DFT results

* Cr16CoNi in C2/m: PBEsol electronic DOS in a window of about ±0.4 eV centered on the Fermi energy 1.126 states/eV per atom, spin polarisation near the Fermi level 2.12 %, largest atomic spin magnetic moment 1.170 Bohr magnetons, formation energy referenced to the I4/mmm phases of Cr8Co and Cr8Ni 1.454 meV atom⁻¹
* A15 Cr3Rh, substitutional Y impurity at the Rh site (Y_Rh), 12.5% Y: mBEEF electronic DOS in a window of about ±0.4 eV centered on the Fermi energy 1.192 states/eV per atom